First-principles data

With r2SCAN+rVV10 with HSE06 band edges, we obtain for the InGaAs2(001) [zincblende (100)]/ZnP2(001) interface a VBM of InGaAs2 relative to ZnP2 of 0.913 eV and a CBM of InGaAs2 relative to ZnP2 of -0.653 eV.